Hg0.867Ge0.133Te (F-43m), random alloy / r2SCAN+rVV10 (remark: The cell didn't keep the structure that is given, since its atoms lie 0.42 Å (rms) from their sites and it was strained by 5%, so its values are those of a distorted form) / formation energy -0.10 eV per atom